Simulation summary

formula; system; functional; interatomic distance r(In-P) for the bond to the departing group [Å]
initial intermediate of In-P bond oxidation by H2O2 in the InP cluster In(OH)2(H2O)-PH2 in water; "2 further explicit waters, etchant at 1 mol/L, multistep oxidation; at this point: with the bond whole and no new group other than water on the metal after the oxidant has split"; B3LYP-D4/C-PCM; 2.549